Simulation summary

DFT-r2SCAN gives the V_In-N_O associate in monoclinic ZnGaInO4 (space group #10) (Ga and Zn ordered in rows, charge +2, C1 symmetry, local vibrational mode: the 2nd highest of 3, an asymmetric O-N-O stretch) (remark: its lab check passed, but had no case like this) an isotope shift of the harmonic wavenumber (¹⁵N in place of ¹⁴N at the defect's N) of -25.3 cm-1.